3C-SiC in F-43m, Au on Si's site, 3C polytype, charge +2, spin 1/2, about C3v symmetry, nucleus: C with 4 Si at 1.88 to 1.89 Å, 6.38 Å from the atom with the most spin, mean of 3 alike; DD-PBE0 on HSE06 geometries; A_iso(¹³C) 7.15 MHz; b(¹³C) (where A∥ = a + 2b) 1.99 MHz; spin density integrated over the atom's Voronoi cell 0.018 electrons